DFT results

formula; space group; system; method; remark; result
CdSnAsSb; #160; +4.5% strain along the [0001] axis, no transverse cell relaxation; PET-OMat-S (machine-learned potential); -; lowest optical phonon frequency at Γ (imaginary shown as negative) 37.94 1/cm
intermetallic MgLa₂Ag; #225; -; PET-OMat-S (machine-learned potential); -; lowest optical phonon frequency at Γ (imaginary shown as negative) 61.15 1/cm
intermetallic V₄Rh; #87; fixed Ta₄Rh cell; PBEsol; -; lowest optical phonon frequency at Γ (imaginary shown as negative) 80.64 1/cm
intermetallic Ta₅Pt₂; #139; -; EAM (force field); doubtful: it relaxed to a cell whose proportions differ from the given one's by over 8%; lowest optical phonon frequency at Γ (imaginary shown as negative) 58.32 1/cm
francium platinum fluoride (FrPtF₆); #166; (0001) biaxial strain, ε = +2%; PET-MAD-S 1.6 (machine-learned potential); doubtful: it relaxed to a cell whose proportions differ from the given one's by over 8%; lowest optical phonon frequency at Γ (imaginary shown as negative) 57.98 1/cm
intermetallic Mg₉InGa₂; #123; -; PBEsol; -; lowest optical phonon frequency at Γ (imaginary shown as negative) 60.43 1/cm
L12 Ag₃In; -; +1% uniaxial strain parallel to [111]; BEEF-vdW; doubtful: the k-mesh, or the interpolation on it, may be too coarse; lowest optical phonon frequency at Γ (imaginary shown as negative) 82.40 1/cm
Ga₄TeSeS₂; #8; (100) biaxial strain, ε = +1%; PET-OMAD-S+D3(BJ) (machine-learned potential); -; lowest optical phonon frequency at Γ (imaginary shown as negative) 54.14 1/cm
molybdenum ruthenium germanide (MoRuGe); #187; -; r2SCAN; -; "lowest optical phonon frequency at Γ (imaginary shown as negative) 102.3 1/cm; phonon resistivity ρ_ph perpendicular to c at T = 300 K 13.92 micro-ohm cm; ρ_c (phonon-limited, 300 K) 15.53 micro-ohm cm; λ 0.292; electronic MFP λ_e (T = 300 K) 10.58 nm"
CsYIn₂I₄Br₂; #1; +2% strain along the [001] axis, no transverse cell relaxation; r2SCAN; -; "lowest optical phonon frequency at Γ (imaginary shown as negative) 24.50 1/cm; directionally averaged long-wavelength refractive index 1.942"
intermetallic AlY₄Ga₃; #123; -; PET-OMat-S (machine-learned potential); -; lowest optical phonon frequency at Γ (imaginary shown as negative) 66.78 1/cm
powellite (CaMoO₄); -; (110) biaxial strain, ε = +0.5%; r2SCAN; -; lowest optical phonon frequency at Γ (imaginary shown as negative) 112.4 1/cm
CN; #58; +1% uniaxial strain parallel to [010]; optB88-vdW; -; lowest optical phonon frequency at Γ (imaginary shown as negative) 296.1 1/cm
intermetallic Cu₂AuIn; #123; -; optPBE-vdW; -; lowest optical phonon frequency at Γ (imaginary shown as negative) 42.45 1/cm
hexagonal Pd2Ge; P-62m; +1.8% shear strain between [0001] and [11-20]; PBEsol; -; lowest optical phonon frequency at Γ (imaginary shown as negative) 61.37 1/cm
CdMg2Se3; Immm; -; r2SCAN; -; "lowest optical phonon frequency at Γ (imaginary shown as negative) 74.07 1/cm; mean electronic dielectric constant ε_∞ 6.890; directionally averaged long-wavelength refractive index 2.625"